formula	symmetry	method	ωp [eV]	vF,rms [×10⁵ m/s]	electrical resistivity times electron MFP [×10⁻¹⁶ Ω m²]	ωp,min [eV]	maximum Drude plasma frequency [eV]	ρλ product along the best axis [×10⁻¹⁶ Ω m²]
orthorhombic Pd3PtTi4	Pmmm	r2SCAN	4.94	3.64	7.89	4.47	5.35	6.60